First-principles data

[DFT-r2SCAN] YScInN₃ (P3m1): electron effective mass = 0.49 m₀
[DFT-PBEsol] Fe₃MnPtNi (P4mm), (110) face, 5.4 Å film: surface energy σ = 2.83 J/m²